Calculations on NH4In(HPO3)2 (P63mc) with HSE06 yield a high-frequency dielectric constant of 2.51, a refractive index of 1.58, a birefringence of 0.067, a reflectance R (hν < E_g) of 0.051 and an optical polarizability of 13.4 Å³ per formula unit.
With HSE06, we obtain for Ba4Zr3O10 (I4/mmm) a high-frequency dielectric constant of 4.09, a refractive index of 2.02, a birefringence of 0.009, a reflectance R (hν < E_g) of 0.114 and an optical polarizability of 32.4 Å³ per formula unit.
With HSE06, we obtain for La2GeO4(CO3) (P-1) a high-frequency dielectric constant of 3.39, a refractive index of 1.84, a birefringence of 0.082, a reflectance R (hν < E_g) of 0.088 and an optical polarizability of 15.6 Å³ per formula unit.
Calculations on S4I2O15 (P1) with r2SCAN and r2SCAN+rVV10 yield a high-frequency dielectric constant of 3.21, an ionic dielectric constant of 5.42, a refractive index of 1.79, a birefringence of 0.342, a reflectance R (hν < E_g) of 0.080 and an optical polarizability of 30.1 Å³ per formula unit.
Calculations on Bi6MnTe10 (R-3m) with r2SCAN+rVV10 and PBEsol+U yield a high-frequency dielectric constant of 26.4, an ionic dielectric constant of 41.5, a refractive index of 5.14, a birefringence of 0.809, a reflectance R (hν < E_g) of 0.454 and an optical polarizability of 122 Å³ per formula unit.
With r2SCAN and HSE06, we obtain for Ca2SnMoO6 (P2_1/c) a high-frequency dielectric constant of 4.39, an ionic dielectric constant of 14.5, a refractive index of 2.09, a birefringence of 0.020, a reflectance R (hν < E_g) of 0.125 and an optical polarizability of 15.4 Å³ per formula unit.
With r2SCAN, we obtain for Ag2TeS3 (Cc) a high-frequency dielectric constant of 7.87, an ionic dielectric constant of 4.55, a refractive index of 2.81, a birefringence of 0.201, a reflectance R (hν < E_g) of 0.225 and an optical polarizability of 23.6 Å³ per formula unit.
Calculations on Mg2AlSbO6 (R3) with HSE06 yield a high-frequency dielectric constant of 3.31, a refractive index of 1.82, a birefringence of 0.002, a reflectance R (hν < E_g) of 0.084 and an optical polarizability of 10.4 Å³ per formula unit.
With r2SCAN, we obtain for LiSrBS3 (Pnma) (remark: has imaginary modes) a high-frequency dielectric constant of 4.30, a refractive index of 2.07, a birefringence of 0.129, a reflectance R (hν < E_g) of 0.122, an optical polarizability of 15.2 Å³ per formula unit and a maximum polar LO phonon wavenumber of 868 cm-1.
With r2SCAN and r2SCAN+rVV10, we obtain for CuIn5Se8 (P-42m) a high-frequency dielectric constant of 8.17, an ionic dielectric constant of 3.71, a refractive index of 2.86, a birefringence of 0.042, a reflectance R (hν < E_g) of 0.232 and an optical polarizability of 64.7 Å³ per formula unit.
Calculations on SnGeO4 (I4_1md) with HSE06 yield a high-frequency dielectric constant of 3.94, a refractive index of 1.99, a birefringence of 0.089, a reflectance R (hν < E_g) of 0.109 and an optical polarizability of 7.60 Å³ per formula unit.
With r2SCAN, we obtain for TaMnCoAl (F-43m) a high-frequency dielectric constant of 31.5, an ionic dielectric constant of 22.6, a refractive index of 5.61, a birefringence of 0.000, a reflectance R (hν < E_g) of 0.486 and an optical polarizability of 11.1 Å³ per formula unit.
With HSE06, we obtain for scheelite-type CaZnF4 a high-frequency dielectric constant of 2.18, a refractive index of 1.48, a birefringence of 0.008, a reflectance R (hν < E_g) of 0.037 and an optical polarizability of 5.12 Å³ per formula unit. Experimentally, it has a refractive index of 1.455 (at 589 nm, along c).
Calculations on CrMoF6 (R-3) with r2SCAN+U and HSE06 yield a high-frequency dielectric constant of 2.63, an ionic dielectric constant of 2.44, a refractive index of 1.62, a birefringence of 0.034, a reflectance R (hν < E_g) of 0.056 and an optical polarizability of 8.64 Å³ per formula unit.
Calculations on CdAs (Pbca) with r2SCAN yield a high-frequency dielectric constant of 17.8, an ionic dielectric constant of 10.4, a refractive index of 4.22, a birefringence of 0.137, a reflectance R (hν < E_g) of 0.381 and an optical polarizability of 9.71 Å³ per formula unit.
Calculations on CuMnInTe3 (Cm) with r2SCAN+rVV10 and PBEsol+U yield a high-frequency dielectric constant of 10.9, an ionic dielectric constant of 2.21, a refractive index of 3.30, a birefringence of 0.078, a reflectance R (hν < E_g) of 0.286 and an optical polarizability of 33.1 Å³ per formula unit.